Simulation summary

According to r2SCAN meta-GGA, an O vacancy holding one H (charge 0; as H on metal; the missing O was bonded to 2 Ga and 1 Zn; nearest metals Ga at 1.8 Å, Zn at 2.0 Å, Ga at 2.4 Å, Ga at 2.6 Å and Zn at 3.2 Å) in a-Ga-Zn-O (cation ratio Ga:Zn = 2:1) (remark: not checked against measurements; a learned potential made the glass; it may ionize in a larger cell; this form is never the stable one in HSE06) has a square root of the second central moment of the full EPR spectrum due to In, Ga and H hyperfine interactions of 93.9 mT, an rms width of the whole ESR spectrum from In, Ga and H hyperfine coupling with the dominant nucleus omitted of 5.7 mT and a spin participation ratio (as a fraction of a cell of about 170 atoms) of 0.041.
At the HSE06 on r2SCAN geometries level, an O vacancy with one H 2.5 Å away (charge 0; as H on metal; the missing O was bonded to 3 Ga; the metals nearest to the vacant site are Ga at 1.8 Å, Ga at 1.8 Å, Ga at 2.5 Å, Ga at 3.1 Å and Ga at 3.4 Å) in glassy Ga2O3 (remark: not checked against measurements; a learned potential made the glass; this form is never the stable one in HSE06) shows a square root of the second central moment of the full EPR spectrum due to In, Ga and H hyperfine interactions of 110.2 mT, an rms width of the whole ESR spectrum from In, Ga and H hyperfine coupling with the dominant nucleus omitted of 14.4 mT and a spin participation ratio (as a fraction of a cell of about 180 atoms) of 0.029.
At the r2SCAN meta-GGA level, an O vacancy with one H 3.0 Å away (charge 0; as H on metal; the missing O was bonded to 2 In, 1 Ga and 1 Zn; the metals nearest to the vacant site are In at 2.0 Å, In at 2.1 Å, In at 2.5 Å, Zn at 2.6 Å and Ga at 3.2 Å) in amorphous InGaZnO_x (In/Ga/Zn molar ratio 3/1/1) (remark: not checked against measurements; a learned potential made the glass; this form is never the stable one in HSE06) shows a square root of the second central moment of the full EPR spectrum due to In, Ga and H hyperfine interactions of 283.6 mT, an rms width of the whole ESR spectrum from In, Ga and H hyperfine coupling with the dominant nucleus omitted of 136.6 mT and a spin participation ratio (as a fraction of a cell of about 170 atoms) of 0.055.
At the LAK on r2SCAN geometries level, an O vacancy holding one H (charge 0; as H on metal; the missing O was bonded to 3 In; nearest metals In at 2.3 Å, In at 2.3 Å, In at 3.0 Å, Zn at 3.2 Å and Ga at 3.2 Å) in amorphous InGaZnO4 with a low mass density of 4.75 g cm⁻³ (remark: not checked against measurements; a learned potential made the glass; this form is never the stable one in HSE06) shows a square root of the second central moment of the full EPR spectrum due to In, Ga and H hyperfine interactions of 594.7 mT, an rms width of the whole ESR spectrum from In, Ga and H hyperfine coupling with the dominant nucleus omitted of 11.2 mT and a spin participation ratio (as a fraction of a cell of about 170 atoms) of 0.029.
At the HSE06 on r2SCAN geometries level, an O vacancy holding one H (charge 0; as H on metal; the missing O was bonded to 2 In and 1 Ga; nearest metals Ga at 1.6 Å, In at 1.7 Å, Ga at 3.3 Å, In at 3.4 Å and Zn at 3.5 Å) in amorphous In-Ga-Zn oxide (In:Ga:Zn = 2:1:2) (remark: not checked against measurements; a learned potential made the glass; it may ionize in a larger cell; this form is never the stable one in HSE06) shows a square root of the second central moment of the full EPR spectrum due to In, Ga and H hyperfine interactions of 664.8 mT, an rms width of the whole ESR spectrum from In, Ga and H hyperfine coupling with the dominant nucleus omitted of 11.5 mT and a spin participation ratio (as a fraction of a cell of about 160 atoms) of 0.026.
At the HSE06 on r2SCAN geometries level, an O vacancy holding one H (charge 0; with one electron trapped on metals) in amorphous In-Ga-Zn oxide (In:Ga:Zn = 2:1:1) (remark: not checked against measurements; a learned potential made the glass; such forms are almost never the stable ones; some sites may ionize in a larger cell; some sites ionize in HSE06; some sites have a separate and much higher structure than the next lower charge's) shows an average overall EPR linewidth (standard deviation) from In, Ga and H hyperfine interactions for 12 sites of 279.8 mT, an rms width of the whole ESR spectrum from In, Ga and H hyperfine splittings (smallest of 12 sites) of 45.0 mT, a largest overall EPR linewidth (standard deviation) from In, Ga and H hyperfine interactions across 12 sites of 795.2 mT and a site-to-site variability (1σ) of the overall EPR envelope width, taken as a standard deviation, from In, Ga and H hyperfine structure (12 sites) of 221.5 mT.
At the r2SCAN meta-GGA level, an O vacancy with one H 3.3 Å away (charge 0; as H on metal; the missing O was bonded to 2 In, 1 Ga and 1 Zn; the metals nearest to the vacant site are In at 1.9 Å, In at 2.0 Å, In at 2.6 Å, In at 2.8 Å and Ga at 3.4 Å) in amorphous InGaZnO_x (In/Ga/Zn molar ratio 2/3/1) (remark: not checked against measurements; a learned potential made the glass; this form is never the stable one in HSE06) shows a square root of the second central moment of the full EPR spectrum due to In, Ga and H hyperfine interactions of 223.6 mT, an rms width of the whole ESR spectrum from In, Ga and H hyperfine coupling with the dominant nucleus omitted of 84.9 mT and a spin participation ratio (as a fraction of a cell of about 170 atoms) of 0.055.
At the LAK on r2SCAN geometries level, an O vacancy with one H 4.3 Å away (charge 0; as H on metal; the missing O was bonded to 2 In and 2 Zn; the metals nearest to the vacant site are Zn at 1.9 Å, In at 2.1 Å, Zn at 2.2 Å, Zn at 2.6 Å and Zn at 3.2 Å) in amorphous InGaZnO_x (In/Ga/Zn molar ratio 1/1/2) (remark: not checked against measurements; a learned potential made the glass; it may ionize in a larger cell; this form is never the stable one in HSE06) shows a square root of the second central moment of the full EPR spectrum due to In, Ga and H hyperfine interactions of 129.0 mT, an rms width of the whole ESR spectrum from In, Ga and H hyperfine coupling with the dominant nucleus omitted of 14.7 mT and a spin participation ratio (as a fraction of a cell of about 160 atoms) of 0.093.
According to r2SCAN meta-GGA, an O vacancy holding one H (charge 0; as H on metal; the missing O was bonded to 3 Ga; nearest metals Ga at 2.1 Å, Ga at 2.3 Å, Ga at 2.5 Å, Ga at 3.2 Å and In at 3.4 Å) in a-In-Ga-O (cation ratio In:Ga = 1:5) (remark: not checked against measurements; a learned potential made the glass; this form is never the stable one in HSE06) has a square root of the second central moment of the full EPR spectrum due to In, Ga and H hyperfine interactions of 107.5 mT, an rms width of the whole ESR spectrum from In, Ga and H hyperfine coupling with the dominant nucleus omitted of 14.5 mT and a spin participation ratio (as a fraction of a cell of about 180 atoms) of 0.031.
According to HSE06 on r2SCAN geometries, an O vacancy holding one H (charge 0; as H on metal; the missing O was bonded to 2 Ga and 1 Zn; nearest metals Ga at 1.7 Å, Zn at 2.0 Å, Ga at 2.3 Å, Zn at 3.2 Å and Ga at 3.3 Å) in amorphous InGaZnO_x (In/Ga/Zn molar ratio 1/3/6) (remark: not checked against measurements; a learned potential made the glass; this form is never the stable one in HSE06) has a square root of the second central moment of the full EPR spectrum due to In, Ga and H hyperfine interactions of 29.1 mT, an rms width of the whole ESR spectrum from In, Ga and H hyperfine coupling with the dominant nucleus omitted of 8.7 mT and a spin participation ratio (as a fraction of a cell of about 150 atoms) of 0.046.
At the r2SCAN meta-GGA level, an O vacancy holding one H (charge 0; as H on metal; the missing O was bonded to 3 Ga; nearest metals Ga at 1.6 Å, Ga at 1.7 Å, Ga at 2.3 Å, Ga at 3.3 Å and Ga at 3.4 Å) in a-Ga-Zn-O (cation ratio Ga:Zn = 5:1) (remark: not checked against measurements; a learned potential made the glass; this form is never the stable one in HSE06) shows a square root of the second central moment of the full EPR spectrum due to In, Ga and H hyperfine interactions of 102.7 mT, an rms width of the whole ESR spectrum from In, Ga and H hyperfine coupling with the dominant nucleus omitted of 12.6 mT and a spin participation ratio (as a fraction of a cell of about 170 atoms) of 0.037.
At the LAK on r2SCAN geometries level, an O vacancy with one H 2.9 Å away (charge 0; as H on metal; the missing O was bonded to 3 In; the metals nearest to the vacant site are In at 2.1 Å, In at 2.5 Å, In at 2.6 Å, Ga at 2.7 Å and Ga at 3.1 Å) in amorphous InGaZnO_x (In/Ga/Zn molar ratio 2/1/3) (remark: not checked against measurements; a learned potential made the glass; the structure isn't a minimum in HSE06; it may ionize in a larger cell; this form is never the stable one in HSE06) shows a square root of the second central moment of the full EPR spectrum due to In, Ga and H hyperfine interactions of 490.1 mT, an rms width of the whole ESR spectrum from In, Ga and H hyperfine coupling with the dominant nucleus omitted of 23.1 mT and a spin participation ratio (as a fraction of a cell of about 160 atoms) of 0.037.
At the r2SCAN meta-GGA level, an O vacancy holding one H (charge 0; as H on metal; the missing O was bonded to 2 In and 2 Zn; nearest metals Zn at 1.8 Å, Zn at 2.1 Å, In at 2.5 Å, In at 2.8 Å and In at 3.1 Å) in a-In-Zn-O (cation ratio In:Zn = 2:1) (remark: not checked against measurements; a learned potential made the glass; it may ionize in a larger cell; this form is never the stable one in HSE06) shows a square root of the second central moment of the full EPR spectrum due to In, Ga and H hyperfine interactions of 407.6 mT, an rms width of the whole ESR spectrum from In, Ga and H hyperfine coupling with the dominant nucleus omitted of 16.6 mT and a spin participation ratio (as a fraction of a cell of about 170 atoms) of 0.046.
At the HSE06 on r2SCAN geometries level, an O vacancy holding one H (charge 0; as H on metal; the missing O was bonded to 2 Ga and 1 Zn; nearest metals Ga at 1.7 Å, Ga at 1.9 Å, Zn at 2.3 Å, Zn at 3.0 Å and Zn at 3.3 Å) in a-Ga-Zn-O (cation ratio Ga:Zn = 1:1) (remark: not checked against measurements; a learned potential made the glass; it may ionize in a larger cell; this form is never the stable one in HSE06) shows a square root of the second central moment of the full EPR spectrum due to In, Ga and H hyperfine interactions of 48.5 mT, an rms width of the whole ESR spectrum from In, Ga and H hyperfine coupling with the dominant nucleus omitted of 27.8 mT and a spin participation ratio (as a fraction of a cell of about 160 atoms) of 0.049.